r²SCAN+rVV10 gives a surface Ir atom (bonded to 9 Ir, and to Cl of the adsorbate; level with the adsorbate-free surface's top heavy atom; one of 4 alike) beside reacted SiMeCl3 (split into CH3Cl2Si (on Ir) and Cl (on Ir)) on adsorbate-free Ir(111) (coverage 0.98 per nm²) (remark: other products may be lower) a shortest bond length Ir-Ir of 2.63 Å, a longest bond length Ir-Ir of 2.79 Å and a bond length Ir-Cl (to the adsorbate) of 2.50 Å.